Computed values

| compound | symmetry | system | functional | result |
|---|---|---|---|---|
| BaAl<sub>2</sub>ZrO<sub>6</sub> | P2<sub>1</sub>/c | pressurized to 2.5 GPa | r²SCAN | longest Zr bond length in the first coordination shell 2.283 angstrom; relative change in volume ΔV/V<sub>0</sub> -1.878 % |
| orthorhombic lead zirconate | - | (001)-plane biaxial strain: +3% | HSE | longest Zr bond length in the first coordination shell 2.387 angstrom; out-of-plane strain ε<sub>⊥</sub> for the (001) orientation -1.824 % |
| zirconium triselenide (ZrSe<sub>3</sub>) | Cmcm | pressurized to 4 GPa | r2SCAN+D3(BJ) | longest Zr bond length in the first coordination shell 2.811 angstrom; relative change in volume ΔV/V<sub>0</sub> -8.127 % |
| Zr<sub>8</sub>Fe<sub>3</sub>Pt | C222 | - | r²SCAN | longest Zr bond length in the first coordination shell 2.831 angstrom |
| Ca<sub>2</sub>ZrSnS<sub>6</sub> | P2<sub>1</sub>/c | (001)-plane biaxial strain: -0.8% | r²SCAN | longest Zr bond length in the first coordination shell 2.564 angstrom; out-of-plane strain ε<sub>⊥</sub> for the (001) orientation 0.598 % |
| HfZrTiTe<sub>6</sub> | Cm | uniaxial strain ε = -1% along [010] | r2SCAN+D3(BJ) | longest Zr bond length in the first coordination shell 2.911 angstrom; mean ε<sub>trans</sub> 0.232 % |
| ordered Zr<sub>0.5</sub>Hf<sub>0.5</sub>SeTe | P2/m | uniaxial strain ε = -1.5% along [100] | r2SCAN+rVV10 | longest Zr bond length in the first coordination shell 2.894 angstrom; mean ε<sub>trans</sub> 0.181 % |
| ZrCoGe | Pnma | uniaxial strain ε = +2% along [010] | r²SCAN | longest Zr bond length in the first coordination shell 3.510 angstrom; mean ε<sub>trans</sub> -0.611 % |
| strontium zirconate (SrZrO<sub>3</sub>) | Cmcm | pressurized to 5 GPa | r²SCAN | longest Zr bond length in the first coordination shell 2.083 angstrom; relative change in volume ΔV/V<sub>0</sub> -2.895 % |
| TiZrVTe6 | Cm | -0.8% biaxial strain in the (001) plane | r2SCAN+rVV10 | longest Zr bond length in the first coordination shell 2.919 angstrom; out-of-plane strain ε<sub>⊥</sub> for the (001) orientation 0.394 % |
| ZrTi<sub>2</sub>MoZn<sub>2</sub> | Cmmm | uniaxial strain ε = +3% along [001] | r²SCAN | longest Zr bond length in the first coordination shell 3.396 angstrom; mean ε<sub>trans</sub> -1.262 % |
| HfZr<sub>6</sub>In | Amm2 | uniaxial strain ε = -1.6% along [001] | r²SCAN | longest Zr bond length in the first coordination shell 3.258 angstrom; mean ε<sub>trans</sub> 0.517 % |
| ZrSnPt<sub>2</sub>Se<sub>8</sub> | P1 | (001)-plane biaxial strain: +2% | r2SCAN+rVV10 | longest Zr bond length in the first coordination shell 2.795 angstrom; out-of-plane strain ε<sub>⊥</sub> for the (001) orientation -0.849 % |
| Zr<sub>3</sub>Co<sub>3</sub>Zn<sub>2</sub>Hg | Amm2 | (001)-plane biaxial strain: -4.5% | GGA-PBEsol | longest Zr bond length in the first coordination shell 3.163 angstrom; out-of-plane strain ε<sub>⊥</sub> for the (001) orientation 6.518 % |
| Zr2TiPtSe8 | P2/m | at 2 GPa | r2SCAN+D3(BJ) | longest Zr bond length in the first coordination shell 2.678 angstrom; relative change in volume ΔV/V<sub>0</sub> -5.127 % |
| ZrMoSi | Pnma | +0.75% biaxial strain in the (001) plane | r²SCAN | longest Zr bond length in the first coordination shell 3.093 angstrom; out-of-plane strain ε<sub>⊥</sub> for the (001) orientation -0.453 % |